Ag in place of one Si atom 4.5 Å below the Mo/Si-terminated tetragonal MoSi2(110) surface by rev-vdW-DF2 (remark: run without spin, though it may be magnetic) -> perpendicular height of silver measured from the outermost atoms of the clean surface -4.53 angstrom, shift of Ag from its lattice site 0.06 angstrom, minimum Ag–Si interatomic distance 2.58 angstrom, minimum Ag–Mo interatomic distance 2.71 angstrom, Bader net atomic charge Q(Ag) -0.42 e, largest atomic displacement in the host lattice 0.16 angstrom
Ag_Ti in Ti(0001) (site depth 4.5 Å) by rev-vdW-DF2 (remark: magnetic, but relaxed without spin) -> perpendicular height of silver measured from the outermost atoms of the clean surface -4.48 angstrom, shift of Ag from its lattice site 0.05 angstrom, minimum Ag–Ti interatomic distance 2.87 angstrom, Bader net atomic charge Q(Ag) -1.51 e, largest atomic displacement in the host lattice 0.08 angstrom